First-principles data

| crystal | symmetry | case | functional | result |
|---|---|---|---|---|
| Ba₂MgSeO₆ | Fm3̄m, No. 225 | - | r2SCAN | minimum optical phonon frequency ω_min at the Γ point (imaginary modes negative) 139.6 cm-1 |
| Ba₂CuO₂F₂ | I4/mmm, No. 139 | - | r2SCAN | minimum optical phonon frequency ω_min at the Γ point (imaginary modes negative) 83.59 cm-1 |
| GeSi₂ | I4̄m2, No. 119 | - | PBEsol | minimum optical phonon frequency ω_min at the Γ point (imaginary modes negative) 94.61 cm-1; κl,avg (300 K) 63.79 W/(m K); basal-plane (⊥ c) lattice thermal conductivity at T = 300 K 68.26 W/(m K); orientation-averaged phonon thermal conductivity at 300 K for isotopically pure material 71.77 W/(m K) |
| RhPt2Sn | P4/mmm | - | optB88-vdW | minimum optical phonon frequency ω_min at the Γ point (imaginary modes negative) 94.53 cm-1 |
| Ga₃Al₂BP₆ | P3m1, No. 156 | in the Ga₃Al₂BAs₆ lattice | PET-OMat-S (machine-learned potential) | minimum optical phonon frequency ω_min at the Γ point (imaginary modes negative) 55.85 cm-1 |
| In₄NSbPAs | Cm, No. 8 | -0.75% [010] uniaxial strain | PET-OMat-S+D3(BJ) (machine-learned potential) | minimum optical phonon frequency ω_min at the Γ point (imaginary modes negative) 35.02 cm-1 |
| SnSi₅C₆ | Pmm2, No. 25 | - | HISS | minimum optical phonon frequency ω_min at the Γ point (imaginary modes negative) 150.4 cm-1 |
| CoAlSi | P2₁/m, No. 11 | at a pressure of 3 GPa | PBEsol | minimum optical phonon frequency ω_min at the Γ point (imaginary modes negative) 182.4 cm-1 |
| Mo2AsP | Pmc21 | - | PBEsol | minimum optical phonon frequency ω_min at the Γ point (imaginary modes negative) 140.5 cm-1; λep 0.434; electronic mean free path at T = 300 K 3.803 nm |
| L12 TiNi3 | Pm-3m | - | r2SCAN | minimum optical phonon frequency ω_min at the Γ point (imaginary modes negative) 204.5 cm-1; λep 0.083; electronic mean free path at T = 300 K 37.93 nm |
| Co₂RhAl | P4/mmm, No. 123 | - | r2SCAN | minimum optical phonon frequency ω_min at the Γ point (imaginary modes negative) 172.9 cm-1 |
| Cu₅Al | Cmmm, No. 65 | - | MACE-MPA-0 (machine-learned potential) | minimum optical phonon frequency ω_min at the Γ point (imaginary modes negative) 141.2 cm-1 |